First-principles data

MgIn2N2 (#166) was studied in PBE+D3, where its formation energy equals -0.23 eV/atom. Within PBE, Ag5PBr2 (R-3m) (remark: doubtful: it includes the strain energy of another functional's geometry) is found to have a formation energy of -0.04 eV/atom.